First-principles data

[r2SCAN + transition-state theory with a kT/h prefactor] a Si dangling bond (backed by three C) near the interface of SiO2 on the polar faces of 4H-SiC, 0.8 Å into the 4H-SiC from interface 1, the Si face, (0001), of 4H-SiC against SiO2, total charge 0, reaction: among the atoms of Si-H + H2S, a step that breaks Si-H and S-H and forms Si-H, Si-S and O-H (remark: one path at one site in one model; a more direct path may be much lower; not checked against measurements): lg(k_f/s⁻¹), ZPE-corrected, at 125 °C = -4.2, lg(k_f/s⁻¹), ZPE-corrected, at 400 °C = 3.0, log10 of the ZPE-corrected reverse rate constant in s⁻¹ at 125 °C = 8.7, log10 of the ZPE-corrected reverse rate constant in s⁻¹ at 400 °C = 10.7
[r2SCAN+rVV10 + transition-state theory with a kT/h prefactor] unsaturated Si bond (back bonds to two Si and one O) near SiO2/Si(001), model 3, 0.7 Å into the Si from interface 2, total charge 0, reaction: Si-H + HF → Si-F + H2 (remark: one path at one site in one model; an end point may not be fully relaxed; not checked against measurements): lg(k_f/s⁻¹), ZPE-corrected, at 125 °C = -1.0, lg(k_f/s⁻¹), ZPE-corrected, at 400 °C = 4.9
[HSE06 + transition-state theory with a kT/h prefactor] a Si dangling bond (backed by two O and one Si) near the interface of SiO2 on Si0.75Ge0.25(110) strained to Si, 1.4 Å into the amorphous SiO2 from interface 1, total charge 0, reaction: Si-F + H2O → Si-OH + HF (remark: one path at one site in one model; an end point may not be fully relaxed; the path dips below its start; the reactants have a lower arrangement; not checked against measurements): lg(k_f/s⁻¹), ZPE-corrected, at 125 °C = 8.0, lg(k_f/s⁻¹), ZPE-corrected, at 400 °C = 10.2